Crystal	System	Functional	Remark	Result
(101) surface of α-cristobalite SiO2 with a single-silanol density of 4.9 nm⁻²	N atom (in C4H12NO3Si; bonded to 2 C and Si; accepting an H bond from O) of the adsorbed product of the step O-SiMe2(NMe2)* + O3 → O-SiMe(NMe2)(CH2-OOOH)* (earlier: SiMe2(NMe2)2 binds at O-H and loses NMe2 as HNMe2), coverage 0.61 per nm²	r2SCAN ΔSCF on r2SCAN+rVV10 geometries	its lab check passed, but had no case like this; the product may have lower forms	N 1s XPS binding energy referred to the vacuum level of the surface before adsorption and calibrated to a single measured peak 404.50 eV
(0001) surface of β-Si3N4 with NH2 and NH coverages of 6.0 and 6.0 nm⁻²	surface N atom (bonded to 2 H and Si, and to Zr of the adsorbate; 0.1 Å above the adsorbate-free surface's top heavy atom) beside the adsorbed product of the step N-Zr(NMe2)3* + NH3 → N-Zr(NH2)(NMe2)2* + HNMe2 (earlier: Zr(NMe2)4 binds at N-H and loses NMe2 as HNMe2), coverage 0.67 per nm²	HSE06 ΔSCF on r2SCAN+rVV10 geometries	its lab check passed, but had no case like this; the product may have lower forms	N 1s XPS binding energy referred to the vacuum level of the surface before adsorption and calibrated to a single measured peak 402.60 eV; ΔBE(N 1s) vs. the substrate peak 2.16 eV